{"compound": "rubidium cobalt manganese oxide (RbCoMn3O8)", "space_group": "R-3m, no. 166", "method": "r²SCAN+rVV10", "shear modulus of elasticity [GPa]": 34, "E-modulus [GPa]": 87}
{"compound": "Cs-Au-Sn compound Cs3AuSn2", "space_group": "I-42m, no. 121", "method": "r²SCAN", "crystal density [g/cc]": 3.89, "signed distance to the hull of all other phases (positive above) [meV per atom]": 65, "cohesive energy (E_coh) [eV/atom]": 2.34}
{"compound": "PmH3", "space_group": "Fm-3m", "method": "r²SCAN", "crystal density [g/cc]": 6.40, "signed distance to the hull of all other phases (positive above) [meV per atom]": 56, "Fermi-level density of states [per eV per atom]": 0.05}
{"compound": "lanthanum iodide (La2I3)", "space_group": "P-3m1, no. 164", "method": "r²SCAN+rVV10", "crystal density [g/cc]": 5.98, "signed distance to the hull of all other phases (positive above) [meV per atom]": 97, "cohesive energy (E_coh) [eV/atom]": 3.98, "Fermi-level density of states [per eV per atom]": 0.46}